free-standing HfO2 slab (parent phase: polar orthorhombic Pca21, orientation: (111), cation layers: 6), polar axis c, 1×2 cell, with 2 × (OH⁻ added on the positive face and H⁺ added on the negative face) per 90 Å² cell by one-shot HSE06 on r2SCAN+rVV10 orbitals and geometries (remark: not checked against measurements; sensitive to the arrangement of H) -> shift in bulk-based ionization potential from the bare-slab value (averaged over both surfaces) -0.73 eV
a free-standing (100) film of 6 cation layers cut from antipolar orthorhombic (Pbca) ZrO2, indexed on a 10.1 × 5.3 × 5.1 Å cell, with 3 H2O taken up on each face per 27 Å² cell by one-shot HSE06 on r2SCAN+rVV10 orbitals and geometries (remark: not checked against measurements; some molecules are loosely bound and turn easily; sensitive to the arrangement of H) -> shift in bulk-based ionization potential from the bare-slab value (averaged over both surfaces) -1.28 eV